Calculated properties

Formula, Symmetry, Theory, Result
monoclinic MgP2, No. 14, r2SCAN, shear modulus 23.7 GPa; Young's modulus 62.1 GPa; Poisson ratio 0.31; density 2.06 g/cm³; hydrostatic bulk modulus 54.3 GPa; universal anisotropy index 0.64
trigonal TlCrGe2Cl8, No. 147, r2SCAN+U+rVV10, "electrons per atom (filled shells, Tl 6s) 2.0; band centre from the valence band top (filled shells, Tl 6s) -3.24 eV; electrons per atom (filled shells, Tl 6p) 0.7; electrons per atom (filled shells, Cr 3d) 4.5; band centre from the valence band top (filled shells, Cr 3d) -2.68 eV; electrons per atom (filled shells, Ge 4s) 1.9"